{"compound": "CdB4Ga", "space_group": "Pmmm", "method": "DFT (r2SCAN)", "ρ_calc [g/cc]": 5.997, "average nearest-neighbor distance [Å]": 2.048, "lattice parameter a [Å]": 3.109, "cell length b [Å]": 3.713, "c-axis lattice parameter [Å]": 5.405, "mean distance d_avg of the 12 nearest atoms from the Ga site [Å]": 2.577}
{"compound": "SnSi3", "space_group": "P-4m2", "method": "DFT-PBEsol", "ρ_calc [g/cc]": 3.627, "average nearest-neighbor distance [Å]": 2.432, "lattice parameter a [Å]": 4.025, "c-axis lattice parameter [Å]": 5.737, "mean distance d_avg of the 4 nearest atoms from the Sn site [Å]": 2.556}
{"compound": "tetragonal Ag4SbAs", "space_group": "#99", "method": "DFT-PBE", "ρ_calc [g/cc]": 8.521, "average nearest-neighbor distance [Å]": 2.776, "lattice parameter a [Å]": 4.253, "c-axis lattice parameter [Å]": 6.767, "Ag-site bond distance averaged over the first neighbor shell [Å]": 2.956}
{"compound": "In6MoO12", "space_group": "R-3", "method": "DFT-PBEsol", "ρ_calc [g/cc]": 6.929, "average nearest-neighbor distance [Å]": 2.021, "lattice parameter a [Å]": 9.516, "c-axis lattice parameter [Å]": 8.955, "mean distance d_avg of the 6 nearest atoms from the Mo site [Å]": 1.926}
{"compound": "tetragonal Mg3Cd3Sb4 (magnesium cadmium antimonide)", "space_group": "#111", "method": "DFT-PBEsol", "ρ_calc [g/cc]": 5.065, "average nearest-neighbor distance [Å]": 2.869, "lattice parameter a [Å]": 6.700, "c-axis lattice parameter [Å]": 6.553, "mean distance d_avg of the 6 nearest atoms from the Sb site [Å]": 2.880}
{"compound": "In5NP3As", "space_group": "Cc", "system": "Cc order with 42% unlike pairs", "method": "DFT-PBE", "ρ_calc [g/cc]": 5.105, "average nearest-neighbor distance [Å]": 2.439, "lattice parameter a [Å]": 7.100, "cell length b [Å]": 20.67, "c-axis lattice parameter [Å]": 7.100, "conventional-cell β [degrees]": 109.3}
{"compound": "tetragonal Fe-Co-Ni compound Fe4Co3Ni", "space_group": "#123", "system": "P4/mmm ordering, 50% unlike pairs", "method": "DFT-PBE", "ρ_calc [g/cc]": 8.288, "average nearest-neighbor distance [Å]": 2.459}
{"compound": "hexagonal LuAsSe2Te2", "space_group": "#187", "method": "PBE+D3(BJ)", "ρ_calc [g/cc]": 7.047, "average nearest-neighbor distance [Å]": 2.840, "lattice parameter a [Å]": 3.881, "c-axis lattice parameter [Å]": 11.98, "mean distance d_avg of the 6 nearest atoms from the Lu site [Å]": 2.768}
{"compound": "ZrNbN2", "space_group": "P-3m1", "method": "DFT-PBEsol", "ρ_calc [g/cc]": 7.725, "average nearest-neighbor distance [Å]": 2.243, "lattice parameter a [Å]": 3.013, "c-axis lattice parameter [Å]": 5.799, "mean distance d_avg of the 6 nearest atoms from the Nb site [Å]": 2.220}
{"compound": "In2Ga3AsN6", "space_group": "P3m1", "method": "DFT-PBEsol", "ρ_calc [g/cc]": 6.244, "average nearest-neighbor distance [Å]": 1.991, "lattice parameter a [Å]": 3.406, "c-axis lattice parameter [Å]": 15.82, "mean distance d_avg of the 4 nearest atoms from the As site [Å]": 1.979}
{"compound": "trigonal Co-Ag-Ni compound Co5Ag6Ni", "space_group": "#156", "method": "DFT-PBE", "ρ_calc [g/cc]": 9.550, "average nearest-neighbor distance [Å]": 2.618, "lattice parameter a [Å]": 2.735, "c-axis lattice parameter [Å]": 26.86, "mean distance d_avg of the 12 nearest atoms from the Ni site [Å]": 2.728}
{"compound": "tetragonal NbWCr2N2 (niobium tungsten chromium nitride)", "space_group": "#99", "method": "DFT-PBE", "ρ_calc [g/cc]": 10.30, "average nearest-neighbor distance [Å]": 2.064}
{"compound": "tetragonal AgS4I", "space_group": "#88", "method": "DFT-PBEsol", "ρ_calc [g/cc]": 3.809, "average nearest-neighbor distance [Å]": 2.272, "lattice parameter a [Å]": 6.039, "c-axis lattice parameter [Å]": 17.36, "mean distance d_avg of the 8 nearest atoms from the I site [Å]": 3.373}
{"compound": "rock-salt HfB", "space_group": "Fm-3m", "expt.": "density = 12.8 g/cm³ (cubic B1, theoretical, from lattice), a = 4.62 Å (NaCl type)", "method": "DFT-PBEsol", "ρ_calc [g/cc]": 11.43, "average nearest-neighbor distance [Å]": 2.396, "lattice parameter a [Å]": 4.791, "mean distance d_avg of the 6 nearest atoms from the B site [Å]": 2.396}
{"compound": "tetragonal MgGeO2", "space_group": "#129", "method": "rev-vdW-DF2", "ρ_calc [g/cc]": 3.977, "average nearest-neighbor distance [Å]": 2.004, "lattice parameter a [Å]": 3.815, "c-axis lattice parameter [Å]": 7.397, "mean distance d_avg of the 4 nearest atoms from the Mg site [Å]": 1.959}
{"compound": "hexagonal Ga2AlSb3 (gallium aluminum antimonide)", "space_group": "#186", "method": "DFT-PBE", "ρ_calc [g/cc]": 4.888, "average nearest-neighbor distance [Å]": 2.691, "lattice parameter a [Å]": 4.386, "c-axis lattice parameter [Å]": 21.69, "mean distance d_avg of the 4 nearest atoms from the Sb site [Å]": 2.694}
{"compound": "Ta6GeSi", "space_group": "Pm-3", "system": "+1% biaxial strain in the (110) plane", "method": "DFT-PBEsol", "ρ_calc [g/cc]": 14.79, "average nearest-neighbor distance [Å]": 2.607, "smallest first-neighbour distance of germanium [Å]": 2.837, "maximum first-shell Ge–neighbour separation r_max [Å]": 2.872, "(110) out-of-plane strain [%]": -1.014}
{"compound": "tetragonal Ga5N4As", "space_group": "#119", "method": "DFT-PBE", "ρ_calc [g/cc]": 5.796, "average nearest-neighbor distance [Å]": 2.044, "lattice parameter a [Å]": 3.376, "c-axis lattice parameter [Å]": 24.11, "mean distance d_avg of the 4 nearest atoms from the N site [Å]": 2.006}
{"compound": "tetragonal Ca5OTe4", "space_group": "#139", "method": "DFT-PBEsol", "ρ_calc [g/cc]": 4.258, "average nearest-neighbor distance [Å]": 2.783, "lattice parameter a [Å]": 4.354, "c-axis lattice parameter [Å]": 29.90, "mean distance d_avg of the 6 nearest atoms from the Te site [Å]": 3.135}
{"compound": "monoclinic In4P2BiSb", "space_group": "#8", "method": "DFT (r2SCAN)", "ρ_calc [g/cc]": 5.701, "average nearest-neighbor distance [Å]": 2.644, "lattice parameter a [Å]": 14.82, "cell length b [Å]": 4.428, "c-axis lattice parameter [Å]": 7.680, "conventional-cell β [degrees]": 99.91}
{"compound": "ceria (cerium(IV) oxide)", "system": "+2% uniaxial strain parallel to [110]", "expt.": "unstrained CeO2 (cubic, Fm-3m): density = 7.28 g/cm³ (theoretical density)", "method": "DFT-PBE", "ρ_calc [g/cc]": 6.940, "average nearest-neighbor distance [Å]": 2.351, "smallest first-neighbour distance of oxygen [Å]": 2.351, "maximum first-shell O–neighbour separation r_max [Å]": 2.397, "mean transverse normal strain [%]": -0.669}
{"compound": "trigonal InGaAlP3 (indium gallium aluminum phosphide)", "space_group": "#156", "method": "DFT (r2SCAN)", "ρ_calc [g/cc]": 3.816, "average nearest-neighbor distance [Å]": 2.390, "lattice parameter a [Å]": 3.961, "c-axis lattice parameter [Å]": 9.749, "mean distance d_avg of the 4 nearest atoms from the P site [Å]": 2.431}
{"compound": "rhombohedral Lu-V compound LuV", "space_group": "#166", "method": "DFT-PBEsol", "remark": "not the ground state", "ρ_calc [g/cc]": 9.459, "average nearest-neighbor distance [Å]": 2.944, "lattice parameter a [Å]": 3.142, "c-axis lattice parameter [Å]": 13.91, "mean distance d_avg of the 12 nearest atoms from the Lu site [Å]": 3.043}
{"compound": "monoclinic ZrHf3Si4 (zirconium hafnium silicide)", "space_group": "#6", "method": "DFT (r2SCAN)", "ρ_calc [g/cc]": 8.984, "average nearest-neighbor distance [Å]": 2.581}
{"compound": "RbLiNb2O6", "space_group": "R32", "method": "DFT-PBEsol", "ρ_calc [g/cc]": 5.050, "average nearest-neighbor distance [Å]": 2.101, "lattice parameter a [Å]": 5.554, "c-axis lattice parameter [Å]": 13.82, "mean distance d_avg of the 12 nearest atoms from the Rb site [Å]": 2.804}
{"compound": "cubic CsW2O6 (cesium tungsten oxide)", "space_group": "#227", "system": "-4.5% (001) biaxial strain", "method": "DFT-PBEsol", "ρ_calc [g/cc]": 7.609, "average nearest-neighbor distance [Å]": 2.038, "smallest first-neighbour distance of oxygen [Å]": 1.893, "maximum first-shell O–neighbour separation r_max [Å]": 1.921, "(001) out-of-plane strain [%]": 3.086}
{"compound": "tetragonal GaAlP2 (gallium aluminum phosphide)", "space_group": "#115", "method": "DFT-PBE", "ρ_calc [g/cc]": 3.157, "average nearest-neighbor distance [Å]": 2.382, "lattice parameter a [Å]": 3.895, "c-axis lattice parameter [Å]": 5.500, "mean distance d_avg of the 4 nearest atoms from the P site [Å]": 2.384}
{"compound": "tetragonal CaMgSnO4 (calcium magnesium tin oxide)", "space_group": "#107", "method": "DFT-PBEsol", "ρ_calc [g/cc]": 4.485, "average nearest-neighbor distance [Å]": 1.990, "lattice parameter a [Å]": 3.998, "c-axis lattice parameter [Å]": 11.45, "mean distance d_avg of the 6 nearest atoms from the Sn site [Å]": 2.005}
{"compound": "cubic Ni-Fe compound NiFe", "space_group": "#221", "expt.": "NiFe (tetrataenite, P4/mmm): density = 8.275 g/cm³ (calculated from cell)", "method": "DFT-PBEsol", "ρ_calc [g/cc]": 8.610, "average nearest-neighbor distance [Å]": 2.430, "lattice parameter a [Å]": 2.806, "shortest interatomic distance involving Ni [Å]": 2.430}
{"compound": "cubic Ba2PbSnO6 (barium lead tin oxide)", "space_group": "#225", "method": "DFT-PBEsol", "ρ_calc [g/cc]": 7.786, "average nearest-neighbor distance [Å]": 2.248, "lattice parameter a [Å]": 8.407, "mean distance d_avg of the 6 nearest atoms from the Pb site [Å]": 2.148}
{"compound": "4H-zinc(II) sulfide", "system": "initial structure: P63mc, variant 1", "expt.": "a = 3.82, c = 12.48 Å (4H); ZnS (α, wurtzite, P63mc): density = 4.08 g/cm³", "method": "DFT-PBE", "ρ_calc [g/cc]": 4.018, "average nearest-neighbor distance [Å]": 2.355, "lattice parameter a [Å]": 3.845, "c-axis lattice parameter [Å]": 12.58, "shortest interatomic distance involving Zn [Å]": 2.355}
{"compound": "tetragonal Fe-Ru-Ni compound Fe2RuNi2", "space_group": "#107", "method": "DFT-PBEsol", "ρ_calc [g/cc]": 9.710, "average nearest-neighbor distance [Å]": 2.490, "lattice parameter a [Å]": 2.532, "c-axis lattice parameter [Å]": 17.62, "mean distance d_avg of the 12 nearest atoms from the Ru site [Å]": 2.550}